ωB97X-D3(BJ) run on gaseous WO2(OH)2⁺, doublet, cation of: dihydroxodioxotungsten finished: shortest W–O bond length (central atom to ligand) = 1.670 angstrom, max. central atom-ligand distance d(W-O) = 1.848 angstrom, minimum O-W-O angle = 100 °, maximum O–W–O valence angle = 112 °
r2SCAN-D4/SMD//B3LYP-D4 run on breaking of the Si-O bond in a cluster model of SiO2, Si(OSiH3)(OH)2-OSiH3, on reaction with NH3 in the aqueous phase, 3 extra explicit H2O, [etchant] = 1 M, associative pathway (remark: this method missed its lab check; the change with temperature is unreliable) finished: log10 of the Eyring rate constant per bond (s⁻¹) at 80 °C and 1 M etchant = -5.2
B2GP-PLYP-D3(BJ)//ωB97X-D3(BJ) run on gas-phase dissociative electron attachment e⁻ + InMe2(O2CH) → InMe(O2CH)⁻ + CH3 (remark: not checked against measurements) finished: thermochemical threshold at 0 K = 0.80 eV
a collision-limit estimate on PBE0-D3(BJ) run on gas-phase reaction Hf(iBu)Cl3 → HfCl3 + iBu (remark: not checked against measurements) finished: upper bound on log10(k∞/s⁻¹) at 200 °C = -13.3, upper bound on log10(k∞/s⁻¹) at 300 °C = -7.5, upper bound on log10(k∞/s⁻¹) at 400 °C = -3.4
r2SCAN+rVV10 run on polar o-phase (Pca21) Hf0.5Zr0.5O2 (011) film with 7 layers of metal ions and vacuum on both sides, polar axis: c, ordering: alternate Hf and Zr planes, adsorbates: none (remark: not checked against measurements; it may have no barrier to the lower form; only metastable) finished: fraction of the bulk polar displacement present at the slab centre, along the bulk polar direction = 67 %, in-plane cation–anion polar displacement magnitude δ∥ at the film center = 0.209 angstrom, polar displacement Δz (cation minus anion) in the central layers of the slab, toward the positive surface = 0.070 angstrom
r2SCAN+rVV10 run on a-SiO2 slab with 4.1 surface OH per nm², methoxo(methyl)bis(methylcyclopentadienyl)hafnium adsorbed, surface cell area 1.45 nm² (remark: one patch of a glass that a learned potential made; the reference surface relaxed to a lower form; the slab has a lower form) finished: nearest-neighbour distance from the molecule's O to surface H = 1.56 angstrom, maximum relative elongation of the molecule's Hf–O bonds on adsorption = 4 %, adsorbate net charge from Bader analysis = 0.09 e
r2SCAN-D4//ωB97X-D3(BJ) run on electron-impact ion-pair formation from gas-phase ZrCl3(OSiH3) yielding ZrCl3⁻ and rearranged SiH3O⁺ (remark: not checked against measurements; a ground state's spin is unsure) finished: thermochemical threshold at 0 K = 10.65 eV
r2SCAN with half a core hole run on InGaZnO4 in the amorphous phase, O atom (neighbours Ga at 1.85 Å (which has 4 O), Zn at 2.10 Å (4 O), Zn at 2.14 Å (5 O), In at 2.22 Å (4 O); 2.32 Å from the defect) at an O vacancy (charge 0; the missing O was bonded to 2 In, 1 Ga and 1 Zn; nearest metals In at 2.0 Å, In at 2.1 Å, Ga at 2.4 Å, Zn at 2.4 Å and In at 3.2 Å) (remark: such values missed their lab check; a learned potential made the glass) finished: O K-edge XAS onset shift vs. the same atom in the defect-free structure = -0.19 eV, shift of the intensity-weighted mean energy of the O K-edge absorption vs. the same atom with the defect absent = -0.58 eV
r2SCAN+rVV10 run on hydroxylated monoclinic ZrO2(-111), with 4.5 bridging OH per nm², bis(ethylcyclopentadienyl)ruthenium adsorbed on a full inhibitor layer of acetic acid (bound by AcOH + OH* → C2H3O2* + H2O; 4.5 per nm²), 1.33 nm² cell finished: shortest distance from the molecule's H to an inhibitor's O = 2.42 angstrom, precursor Ru height above the top non-hydrogen atom of the undisturbed layer = 2.3 angstrom, adsorbate net charge from Bader analysis = 0.02 e
r2SCAN+rVV10 run on bare Ru(0001), band of the Ru-O stretch of O bonded to Mo and Ru (one mode per cell) at the reacting site after the step MoOCl4 → MoOCl3* + Cl*, 1.0 nm² cell (remark: such values missed their lab check in r2SCAN+rVV10; the product may have lower forms) finished: harmonic frequency = 393 cm-1
r2SCAN+rVV10//rev-vdW-DF2 run on Hf(NH2)Br(ads) on HfN(100) with Hf/N termination (remark: the same calculation in rev-vdW-DF2 missed its lab check; the program warned about an electronic state) finished: E_form using solid Hf and HBr, NH3 and H2 gases as references = -3.83 eV
rev-vdW-DF2 run on EtCOOH adsorbed on bare C54-TiSi2(001), molecular adsorbate, areal density 0.64 nm⁻² (remark: may include a relaxation of the slab itself; the thin slab distorts; the surface is metastable, as it has a lower form; a bond of the surface opens) finished: shortest O(adsorbate)-Ti(surface) bond length = 2.15 angstrom
HSE06 ΔSCF on r2SCAN geometries run on diamond cubic silicon in Fd-3m, Si(i) center, charge 0, atom: Si with 5 Si at 2.35 to 2.48 Å, bonded to the defect's own Si (remark: such values missed their lab check; one k-point can split like atoms by about 0.3 eV; the frozen core may make Si's shifts 10 to 20% too large) finished: EB(Si 2p) − EB(Si 2p, perfect crystal) = 0.37 eV
DD-r2SCAN run on β-silicon nitride, v(N)-v(Si) complex, N site surrounded by 3 Si atoms averaging 1.74 Å away, m_tot(q = -1) = 0 μB, m_tot(q = -2) = 1 μB, q = -2 not in its ground-state configuration (remark: a lower electronic state was found; one charge is never the lowest (negative U); one vibration describes it poorly; the carrier changes its orbital on the way; such barriers missed their lab check, and real ones can be far lower) finished: Marcus electron-capture barrier, q = -1 = 0.10 eV, classical h⁺ capture barrier (CCD curve crossing, q_initial = -2) = 0.14 eV, Marcus hole-capture barrier, q = -2 = 0.00 eV
r²SCAN run on amorphous indium gallium zinc oxide with an atomic ratio of In:Ga:Zn = 2:3:1, O atom (bonded to 3 Ga; 2.93 Å from the defect) at interstitial H (charge -1; as H on metal; nearest metals Ga at 1.8 Å, In at 2.0 Å, Ga at 2.8 Å, Ga at 3.0 Å and Ga at 3.2 Å) (remark: such values missed their lab check; a learned potential made the glass; usually not the lowest form at this charge) finished: C_Q(¹⁷O) = 6.15 MHz, EFG asymmetry parameter η = 0.47
rev-vdW-DF2 run on (CH3)2NNH2* → CH3N(CH2)NH2* + H* on W(110) (remark: this method missed its lab check) finished: activation energy from the adsorbed reactant = 0.47 eV, TS energy vs. gas-phase reactant = -1.41 eV